Computed values

Formula & Symmetry & Case & Method & Result \\
\hline
rhombohedral SrPd4O8 & R-3m & in the unit cell of SrNi4O8 & PBEsol+DMFT & max. d-shell μ_inst 1.149 μ_B; quasiparticle mass renormalisation 1.862 \\
orthorhombic Re5Fe & Cmmm & in the unit cell of Mn5Fe & PBEsol+DMFT & max. d-shell μ_inst 1.812 μ_B; quasiparticle mass renormalisation 1.218 \\
rhombohedral TaWCo3Cu & R3m & - & PBEsol+DMFT & max. d-shell μ_inst 1.536 μ_B \\
orthorhombic CoPd & Pmma & +3% (001) biaxial strain & PBEsol+DMFT & max. d-shell μ_inst 1.939 μ_B \\